Crystal, Symmetry, Case, Functional, Result
TiWO4, I-4m2, -0.75% biaxial strain in the (001) plane, DFT-r2SCAN, lattice parameter a 3.872 Å; unit-cell parameter c 8.640 Å; volumetric mass density 7.581 g/cc; mean NN distance 1.938 Å; shortest bond length from O to its first coordination sphere 1.937 Å; longest O bond length in the first coordination shell 2.108 Å
trigonal Ge3 N4, P31c, -, DFT-PBEsol, single-crystal elastic constant C33 320.4 GPa; single-crystal elastic constant C44 84.42 GPa